Calculated properties

compound, case, theory, remark, result
AlH₃Cl* → AlH₂Cl* + H* on θ-CuAl₂(101) (Al/Cu-terminated), -, harmonic transition-state theory on rev-vdW-DF2, this method missed its lab check on barriers, "decadic logarithm of the forward rate coefficient in s⁻¹ at 200 °C 10.1; decadic logarithm of the forward rate coefficient in s⁻¹ at 300 °C 10.6; decadic logarithm of the forward rate coefficient in s⁻¹ at 400 °C 10.9; log10(k_rev/s⁻¹) at 300 °C, per site at unit coverages 7.2"
the reaction Al(CH3CH(CH2)CH3)2(hfac)* → Al(CH3CH(CH2)CH3)2* + hfac* on Al/Cu-terminated η2-CuAl(001) (axes b < c < a), hfac: hexafluoroacetylacetonate, harmonic transition-state theory on RPBE//rev-vdW-DF2, "only an estimate, as no saddle converged", "decadic logarithm of the forward rate coefficient in s⁻¹ at 200 °C 0.1; decadic logarithm of the forward rate coefficient in s⁻¹ at 300 °C 2.5; decadic logarithm of the forward rate coefficient in s⁻¹ at 400 °C 4.2; log10(k_rev/s⁻¹) at 300 °C, per site at unit coverages 5.2; log10 of the reactive sticking coefficient at 300 °C -13.2"
dissociation of adsorbed SiH₃N(CH₃)₂ into adsorbed N(CH₃)₂ and SiH₃ on the Co/Si-terminated CoSi(100) surface bearing 3.4 CO per nm², in-plane cell area 1.17 nm², harmonic transition-state theory on rev-vdW-DF2, "this method missed its lab check on clean surfaces' barriers; an adsorbed state may be short-lived; it may split as it lands; only an estimate, as no saddle converged; may be too fast, as any rise to the separated fragments isn't counted", decadic logarithm of the forward rate coefficient in s⁻¹ at 200 °C 1.1; decadic logarithm of the forward rate coefficient in s⁻¹ at 300 °C 3.3; decadic logarithm of the forward rate coefficient in s⁻¹ at 400 °C 4.9
reaction TaH3(NH3)Cp2* → TaH3Cp2* + NH3* on N-terminated ε-TaN(10-11), -, harmonic transition-state theory on RPBE//rev-vdW-DF2, "an adsorbate's ring lies on the surface, and has nearly left its metal", "decadic logarithm of the forward rate coefficient in s⁻¹ at 200 °C 7.1; decadic logarithm of the forward rate coefficient in s⁻¹ at 300 °C 8.2; decadic logarithm of the forward rate coefficient in s⁻¹ at 400 °C 8.9; log10(k_rev/s⁻¹) at 300 °C, per site at unit coverages -8.5"
"cleavage of the Al–CH₃CH(CH₂)CH₃ bond in adsorbed Al(CH₃CH(CH₂)CH₃)F₂, yielding AlF₂* + CH₃CH(CH₂)CH₃*, on Al/Ru-terminated RuAl(110)", -, harmonic transition-state theory on optB88-vdW//rev-vdW-DF2, the same calculation in rev-vdW-DF2 missed its lab check on barriers, "decadic logarithm of the forward rate coefficient in s⁻¹ at 200 °C 11.0; decadic logarithm of the forward rate coefficient in s⁻¹ at 300 °C 11.3; decadic logarithm of the forward rate coefficient in s⁻¹ at 400 °C 11.5; log10(k_rev/s⁻¹) at 300 °C, per site at unit coverages 10.1; log10 of the reactive sticking coefficient at 300 °C 0.0"
the reaction Ni(PF3)4* → Ni(PF3)3* + PF3* on Al/Ni-terminated NiAl(110) precovered with 11.0 H per nm², 1.64 nm² cell, harmonic transition-state theory on r²SCAN+rVV10//rev-vdW-DF2, "the same calculation in rev-vdW-DF2 missed its lab check on clean surfaces' barriers; may be too fast, as any rise to the separated fragments isn't counted", "decadic logarithm of the forward rate coefficient in s⁻¹ at 200 °C -2.6; decadic logarithm of the forward rate coefficient in s⁻¹ at 300 °C 0.3; decadic logarithm of the forward rate coefficient in s⁻¹ at 400 °C 2.3; log10 of the reactive uptake coefficient at 300 °C, excluding site blocking by the layer -11.8"
elementary step CH₃CH₂I* → C₂H₅* + I* on Ir(111) precovered with 1.9 cyclopentadienyl groups per nm², in-plane cell area 1.61 nm², harmonic transition-state theory on r²SCAN+rVV10//rev-vdW-DF2, the same calculation in rev-vdW-DF2 missed its lab check on clean surfaces' barriers; the layer has a lower arrangement that the search missed; further bonds break past the saddle, "decadic logarithm of the forward rate coefficient in s⁻¹ at 200 °C 11.0; decadic logarithm of the forward rate coefficient in s⁻¹ at 300 °C 11.3; decadic logarithm of the forward rate coefficient in s⁻¹ at 400 °C 11.6; log10(k_rev/s⁻¹) at 300 °C, per site at unit coverages -2.2"
the reaction Ru(CH2CHCHCH2)(PhEt)* → Ru(PhEt)* + CH2CHCHCH2* on Ru(0001) precovered with 7.5 O per nm², "1.59 nm² cell, PhEt: ethylbenzene", harmonic transition-state theory on r²SCAN+rVV10//rev-vdW-DF2, "the same calculation in rev-vdW-DF2 missed its lab check on clean surfaces' barriers; an adsorbate's ring lies on the surface, and has nearly left its metal; an adsorbed state may be short-lived; the barrier may be far too high, as the path may not begin at the reactant's lowest pose; DFT didn't follow the whole path; the saddle is mainly another motion than the bond's breaking; may be too fast, as any rise to the separated fragments isn't counted", decadic logarithm of the forward rate coefficient in s⁻¹ at 200 °C -11.0; decadic logarithm of the forward rate coefficient in s⁻¹ at 300 °C -6.4; decadic logarithm of the forward rate coefficient in s⁻¹ at 400 °C -3.2
elementary step HCOOH* → HCOO* + H* on Mo(110) precovered with 2.3 cyclopentadienyl groups per nm², in-plane cell area 1.75 nm², harmonic transition-state theory on RPBE//rev-vdW-DF2, -, decadic logarithm of the forward rate coefficient in s⁻¹ at 200 °C 8.8; decadic logarithm of the forward rate coefficient in s⁻¹ at 300 °C 9.6; decadic logarithm of the forward rate coefficient in s⁻¹ at 400 °C 10.1
Pt(CH₂CHCH₂)(ads) → Pt(ads) + CH₂CHCH₂(ads) on Pt(111), -, harmonic transition-state theory on rev-vdW-DF2, this method missed its lab check on barriers, "decadic logarithm of the forward rate coefficient in s⁻¹ at 200 °C 5.2; decadic logarithm of the forward rate coefficient in s⁻¹ at 300 °C 6.5; decadic logarithm of the forward rate coefficient in s⁻¹ at 400 °C 7.3; log10(k_rev/s⁻¹) at 300 °C, per site at unit coverages 9.7"
the reaction AlCpI* → Al(Cp)* + I* on Al-terminated Ni2Al3(10-11), -, harmonic transition-state theory on optB88-vdW//rev-vdW-DF2, the same calculation in rev-vdW-DF2 missed its lab check on barriers, "decadic logarithm of the forward rate coefficient in s⁻¹ at 200 °C 11.1; decadic logarithm of the forward rate coefficient in s⁻¹ at 300 °C 11.3; decadic logarithm of the forward rate coefficient in s⁻¹ at 400 °C 11.5; log10(k_rev/s⁻¹) at 300 °C, per site at unit coverages 8.7"
dissociation step *CH₂CH → *CH₂ + *CH on the (100) facet of Rh, -, harmonic transition-state theory on r²SCAN+rVV10//rev-vdW-DF2, the same calculation in rev-vdW-DF2 missed its lab check on barriers, "decadic logarithm of the forward rate coefficient in s⁻¹ at 200 °C 1.5; decadic logarithm of the forward rate coefficient in s⁻¹ at 300 °C 3.6; decadic logarithm of the forward rate coefficient in s⁻¹ at 400 °C 5.0; log10(k_rev/s⁻¹) at 300 °C, per site at unit coverages -2.3"
"SiHCl₃(ads) → SiHCl₂(ads) + Cl(ads) on Si-terminated NbSi₂(101̄2), CH₃O-precovered at 3.9 nm⁻²", in-plane cell area 1.53 nm², harmonic transition-state theory on r²SCAN+rVV10//rev-vdW-DF2, "the same calculation in rev-vdW-DF2 missed its lab check on clean surfaces' barriers; it may split as it lands; the path may rise further; only an estimate, as no saddle converged; may be too fast, as any rise to the separated fragments isn't counted", decadic logarithm of the forward rate coefficient in s⁻¹ at 200 °C 7.3; decadic logarithm of the forward rate coefficient in s⁻¹ at 300 °C 8.1; decadic logarithm of the forward rate coefficient in s⁻¹ at 400 °C 8.7
SiH₂I₂* → SiH₂I* + I* on the Ni-terminated (100) surface of δ-Ni₂Si (b < a < c setting) with 5.7 CO/nm² preadsorbed, in-plane cell area 1.05 nm², harmonic transition-state theory on optB88-vdW//rev-vdW-DF2, "the same calculation in rev-vdW-DF2 missed its lab check on clean surfaces' barriers; the layer rearranges into a higher form than its reference, and a lower one may exist; it may split as it lands", decadic logarithm of the forward rate coefficient in s⁻¹ at 200 °C 7.6; decadic logarithm of the forward rate coefficient in s⁻¹ at 300 °C 8.6; decadic logarithm of the forward rate coefficient in s⁻¹ at 400 °C 9.2
H elimination from adsorbed H₂O to adsorbed OH on Si-terminated PtSi(011) (lattice axes b < a < c) carrying 7.6 O/nm², in-plane cell area 1.58 nm², harmonic transition-state theory on rev-vdW-DF2, "this method missed its lab check on clean surfaces' barriers; the surface itself rearranges; the layer rearranges into a lower form than its reference; the layer has a lower arrangement that the search missed; counts from the reactant's rearranged layer; may include a further rebuilding of the surface; may be too fast, as any rise to the separated fragments isn't counted", decadic logarithm of the forward rate coefficient in s⁻¹ at 200 °C 7.8; decadic logarithm of the forward rate coefficient in s⁻¹ at 300 °C 8.7; decadic logarithm of the forward rate coefficient in s⁻¹ at 400 °C 9.4
reaction Ti(CH3)2Cp2* → Ti(cyclo[CCHCHCHCH])(CH3)2(Cp)* + H* on Si-terminated C54-TiSi2(111) precovered with 8.8 Si per nm², in-plane cell area 1.82 nm², harmonic transition-state theory on r²SCAN+rVV10//rev-vdW-DF2, "the same calculation in rev-vdW-DF2 missed its lab check on clean surfaces' barriers; a pose with a barely broken bond is lower; an adsorbed state may be short-lived; the search may have missed a lower arrangement of the layer; may be too fast, as any rise to the separated fragments isn't counted", decadic logarithm of the forward rate coefficient in s⁻¹ at 200 °C 4.0; decadic logarithm of the forward rate coefficient in s⁻¹ at 300 °C 5.4; decadic logarithm of the forward rate coefficient in s⁻¹ at 400 °C 6.4
surface step TiF₄* + SiH₃* → TiF₃* + SiH₃F* on the Si/Ti-terminated (0001) face of Ti₅Si₃, -, harmonic transition-state theory on rev-vdW-DF2, "this method missed its lab check on barriers; the program warned about an electronic state; only an estimate, as no saddle converged", "log10 of the forward rate constant in site⁻¹ s⁻¹ at 200 °C and unit coverages 4.4; log10 of the forward rate constant in site⁻¹ s⁻¹ at 300 °C and unit coverages 6.0; log10 of the forward rate constant in site⁻¹ s⁻¹ at 400 °C and unit coverages 7.0; log10(k_rev/s⁻¹) at 300 °C, per site at unit coverages 4.6"
the reaction MoO2Cl2* → MoOCl2* + O* on Si-terminated Mo3Si(110) precovered with 14.8 H per nm², 1.35 nm² cell, harmonic transition-state theory on r²SCAN+rVV10//rev-vdW-DF2, "the same calculation in rev-vdW-DF2 missed its lab check on clean surfaces' barriers; the layer rearranges into a higher form than its reference, and a lower one may exist; an adsorbed state may be short-lived; a lower path, on which other bonds change too, may exist; may be too fast, as any rise to the separated fragments isn't counted", decadic logarithm of the forward rate coefficient in s⁻¹ at 200 °C 2.8; decadic logarithm of the forward rate coefficient in s⁻¹ at 300 °C 4.7; decadic logarithm of the forward rate coefficient in s⁻¹ at 400 °C 5.9